Computed values

α-cristobalite SiO2(101) surface with 4.9 single silanol groups/nm², reaction Ta-O-H* + GaMe3 → Ta-O-GaMe2* + CH4 (next cycle's ligand exchange; following O-H* + TaCl5 → O-TaCl4* + HCl and then O-TaCl4* + H2O → O-TaCl3(OH)* + HCl and then O-TaCl3(OH)* + H2O → O-TaCl2(OH)2* + HCl and then O-TaCl2(OH)2* + H2O → O-TaCl(OH)3* + HCl and then O-TaCl(OH)3* + H2O → O-Ta(OH)4* + HCl; the grafted Ta is bonded to one O and one OH of the surface), cell area 1.63 nm²; transition-state theory on rev-vdW-DF2//r2SCAN+rVV10 (remark: r2SCAN+rVV10 missed its lab check on barriers; other bonds change too); log10 of the reaction rate per free site (s⁻¹) from the gas phase at 1 Torr and 100 °C 2.1; log10 of the reaction rate per free site (s⁻¹) from the gas phase at 1 Torr and 200 °C 1.5; log10 of the reaction rate per free site (s⁻¹) from the gas phase at 1 Torr and 300 °C 1.2; log10 of the reaction rate per free site (s⁻¹) from the gas phase at 1 Torr and 400 °C 0.9; log10(k_f/s⁻¹) at 100 °C starting from the adsorbed pre-reaction complex 4.2; log10(k_f/s⁻¹) at 200 °C starting from the adsorbed pre-reaction complex 5.9
baddeleyite-type hafnium oxide, C_O–Sr_Hf, charge -1, spin 1/2, on the O site with 3 Hf at a mean 2.08 Å, about C1 symmetry, nucleus: C with 1 O at 1.47 Å and 2 Hf at 2.15 to 2.25 Å, part of the defect and with the most spin; HSE06; smallest-magnitude principal component of the carbon-13 HFC tensor 9.00 MHz; A(¹³C) principal value (second largest in magnitude) 15.1 MHz; A(¹³C) principal value (largest in magnitude) 205 MHz; core spin-polarisation contribution to the ¹³C Fermi contact term -72.8 MHz
zinc-blende Si0.5Ge0.5 (space group F-43m), V_Si–H_i, ordered compound, not a random alloy, M_tot(q = +1) = 0 μB, M_tot(q = 0) = 1 μB; HISS (remark: such values missed their lab check); vertical emission energy for radiative electron capture at charge state +1 1.06 eV; vertical excitation energy from the defect level to the CBM, initial charge state 0 1.28 eV; photon energy of vertical emission on hole capture at charge 0, if radiative 0.07 eV; vertical valence-band-to-defect transition energy, initial charge +1 0.29 eV
ordered Hf0.5Zr0.5O2 (space group Pc), Sr_Hf–V_O, polar orthorhombic phase, Hf and Zr in alternate (001) planes, charge -1, spin 1/2, on the O site with 2 Hf and 1 Zr at a mean 2.11 Å, about C1 symmetry, nucleus: Hf with 6 O at 2.03 to 2.22 Å, 3.59 Å from the atom with the most spin; r2SCAN on HSE06 geometries (remark: the isotropic part lacks core polarization); isotropic hyperfine coupling constant of ¹⁷⁷Hf 70.1 MHz; ¹⁷⁷Hf anisotropic hyperfine parameter b (A∥ = a + 2b) 8.88 MHz